Crystal	System	Functional	Remark	Result
interstitial H atom in the vicinity of the a-Al2O3/a-InGaZnO4 interface	on the a-Al2O3 side, 0.1 Å from interface 2, bonds: 1 O at charge +1, 1 Ga at charge -1, Fermi level at the valence band maximum of a-InGaZnO4, chemical potential from H2 molecules	DFT-r2SCAN	one site in one model; not checked against measurements	ΔEf, charge state -1 3.69 eV
acac adsorbed on Mo(110)	acac: acetylacetonate	optB88-vdW//rev-vdW-DF2	the same calculation in rev-vdW-DF2 missed its lab check	reaction energy to form it from the gases CH4, H2O and H2 2.09 eV
O interstitial in amorphous In-Ga-Zn-O (In:Ga:Zn = 5:1:3)	at a site where it rests at charge 0 as a peroxide ion, with O bonded to Ga at 2.03 Å, Zn at 2.14 Å, In at 2.37 Å, and O bonded to Zn at 2.13 Å, Zn at 2.21 Å, In at 2.31 Å, Fermi level at the conduction band minimum, against ½O2	DFT-HSE06	a learned potential made the glass; not checked against measurements, and a related check on crystals missed; one site in one model	ΔEf (charge 0) 0.65 eV; ΔEf (charge -2) -0.62 eV
CH2C(CH2)N* on Si-terminated CoSi2(111)	-	rev-vdW-DF2	this method missed its lab check	reaction energy to form it from the gases CH4, NH3 and H2 2.95 eV
V_O filled by two H in amorphous In2O3	site average, EF at the conduction-band edge, referenced to ½O2 and ½H2	HISS	a learned potential made the glass; not checked against measurements	ΔEf (charge +2) 2.40 eV; ΔEf (charge 0) 4.04 eV
F on O's site in amorphous Ga-Zn oxide (Ga:Zn = 5:1)	at an O site originally bonded to Ga at 1.80 Å, Ga at 1.83 Å, Zn at 2.03 Å, Fermi level at the conduction band minimum, against ½F2 and ½O2	DFT-r2SCAN	a learned potential made the glass; not checked against measurements; one site in one model	ΔEf (charge +1) -0.47 eV
an O vacancy holding one H in amorphous In-Ga-Zn oxide (In:Ga:Zn = 4:1:1)	mean over sites, Fermi level at the conduction band minimum, against ½O2 and ½H2	DD-PBE0	a learned potential made the glass; not checked against measurements; some of its traps are shallow in r2SCAN, and may ionise in a larger cell	ΔEf (charge -1) 4.58 eV
an O vacancy near the interface of amorphous Al2O3 on β-Ga2O3(-201)	2.6 Å into the amorphous Al2O3 from interface 2, at a site bonded to 3 Al, Fermi level at the VBM of β-Ga2O3, against O2 molecules	DFT-r2SCAN	one site in one model; includes a wider rearrangement of the stack; not converged with the cell's size; a lower structure may be missing; not checked against measurements	ΔEf, charge state +2 0.70 eV
adsorbed CH3CCHC(CH3)O on Al/Rh-terminated RhAl(110)	-	RPBE//rev-vdW-DF2	the same calculation in rev-vdW-DF2 missed its lab check	reaction energy to form it from the gases CH4, H2O and H2 6.39 eV
Rh(CH2CHCH2)(CO)* on Rh(111)	-	RPBE//rev-vdW-DF2	the same calculation in rev-vdW-DF2 missed its lab check	formation energy relative to Rh(s), CH4(g), H2O(g) and H2(g) 4.81 eV
CH3NH on the Sc/Si-terminated ScSi(010) surface (c < a < b setting)	-	r2SCAN+rVV10//rev-vdW-DF2	the same calculation in rev-vdW-DF2 missed its lab check	reaction energy to form it from the gases CH4, NH3 and H2 -0.26 eV
CH3CHCHCH2* on Ir(111)	-	RPBE//rev-vdW-DF2	the same calculation in rev-vdW-DF2 missed its lab check	ΔE_form (ref. CH4(g) and H2(g)) 3.67 eV